When the vacancy–N complex (V_Al–N_i) in Mo3Al8 (C2/m, #12) (vacancy on the 4i Al site whose nearest neighbor is Al at 2.65 Å, cell with β = 101°) is calculated with r2SCAN meta-GGA (remark: not checked against measurements), the formation energy relative to the most stable N site in the extreme Al-rich limit, where a native defect has zero formation energy is 2.57 eV, the formation energy relative to the most stable N site in the extreme Mo-rich limit, where a native defect has zero formation energy is 1.22 eV and the E_f − E_f,min for N sites at mid-range chemical potentials is 1.74 eV.
When the vacancy–N complex (V_Al–N_i) in Al3Cu2 (P-3m1, #164) (vacancy on the 1a Al site) is calculated with r2SCAN meta-GGA (remark: not checked against measurements; a lower pair with a displaced host atom isn't counted; only metastable, as the same atoms are lower as a pair), the formation energy relative to the most stable N site in the extreme Cu-rich limit, where a native defect has zero formation energy is 1.21 eV, the formation energy relative to the most stable N site in the extreme Al-rich limit, where a native defect has zero formation energy is 1.92 eV and the E_f − E_f,min for N sites at mid-range chemical potentials is 1.52 eV.
When the vacancy–N complex (V_Al–N_i) in AlAu (P21/m, #11) (vacancy on the 2e Al site whose nearest neighbor is Au at 2.59 Å, in a hole beside the vacant site, cell with β = 92°) is calculated with r2SCAN meta-GGA (remark: not checked against measurements; a lower pair with a displaced host atom isn't counted; only metastable, as the same atoms are lower as a pair), the formation energy relative to the most stable N site in the extreme Au-rich limit, where a native defect has zero formation energy is 1.13 eV, the formation energy relative to the most stable N site in the extreme Al-rich limit, where a native defect has zero formation energy is 3.06 eV and the E_f − E_f,min for N sites at mid-range chemical potentials is 2.10 eV.
When the vacancy–N complex (v_Al–N_i) in vanadium trialuminide (I4/mmm, #139) (vacancy on the 2b Al site, D022 structure) is calculated with DFT (PBEsol) (remark: not checked against measurements), the formation energy relative to the most stable N site in the extreme Al-rich limit, where a native defect has zero formation energy is 1.49 eV, the formation energy relative to the most stable N site in the extreme V-rich limit, where a native defect has zero formation energy is 0.18 eV and the E_f − E_f,min for N sites at mid-range chemical potentials is 0.55 eV.